Calculated properties

bare Si(100), with buckled dimers (p(2×2)) versus amorphous Si3N4 with 4.3 NH2 and 4.3 NH per nm², initial uptake of SiH3Cl with no inhibitor, precursor gas at 10 Pa
functional: transition-state theory on optB88-vdW//r²SCAN+rVV10 (no better than guessing on published processes)
remark: r2SCAN+rVV10 missed its lab check on sticking probabilities; first steps on ideal surfaces, not a film's selectivity; one patch of a glass that a learned potential made; the slab has a lower form; this approach missed its lab check on selectivity
log10 of the uptake rate on bare Si over that on Si3N4 (400 °C): 1.4
log10 of the uptake rate on bare Si over that on Si3N4 (500 °C): 1.2
log10 of the uptake rate on bare Si over that on Si3N4 (600 °C): 0.4